Simulation summary

With DFT (r2SCAN), we obtain for cadmium replacing sodium (Cd_{Na}) (site 2 of 2) in Na2TaBiO6 (space group R3) (1 in 8) a substitution energy E_sub of 1.25 eV.